crystal; space group; theory; density ρ [g/cm3]; avg. NN distance r_NN [Å]; lattice parameter a [Å]; b lattice parameter [Å]; c [Å]; mean Hg-site bond distance (CN = 4) [Å]
Na2HgBi; Cmcm; DFT-PBEsol; 6.778; 3.117; 9.300; 8.366; 5.738; 2.988